First-principles data

Calculations on the reaction SbFCl2(g) + e⁻ → SbCl2⁺(g) + F(g) + 2e⁻ with CCSD(T)//ωB97X-D3(BJ) (remark: not checked against measurements) yield an Eth (thermochemical, 0 K) of 12.97 eV.
Calculations on the gas-phase ion-pair formation e⁻ + Si(O)HMe → Si(O)H⁺ (rearranged) + CH3⁻ + e⁻ with r2SCAN-D4//ωB97X-D3(BJ) (remark: not checked against measurements) yield an Eth (thermochemical, 0 K) of 10.07 eV.